Simulation summary

We ran r²SCAN on Ni impurity at the Σ9 (114)[1-10] symmetric tilt grain boundary in body-centered cubic Mo (most stable interstitial site, one solute atom per 0.84 nm²) (remark: this method missed its lab check) and found that its energy of the segregated solute minus that of the solute on a substitutional site in bulk Mo is -0.99 eV.